Calculated properties

According to DFT (PBEsol), RaCa2As2 (P-3m1) (remark: doubtful) has a hole conductivity effective mass (directional harmonic mean) of 0.965 m₀.